Within r2SCAN+D3(BJ), NaBaSF (P4/nmm) (remark: without LO-TO splitting) is found to have a highest zone-center phonon frequency of 327 cm-1.

Within r2SCAN+SOC, Ca<sub>3</sub>Hf<sub>2</sub>ZrN<sub>6</sub> (C2/m, No. 12) (remark: doubtful) is found to have a mean electron effective mass of 0.29 m_e.

Within DFT (LDA), Pt<sub>2</sub>InSn (P4/mmm, No. 123) (remark: without LO-TO splitting) is found to have a highest zone-center phonon frequency of 167 cm-1.

BaPbZr<sub>2</sub>O<sub>6</sub> (Imm2, No. 44) was studied in DFT-PBEsol, where its theoretical band gap equals 3.4 eV.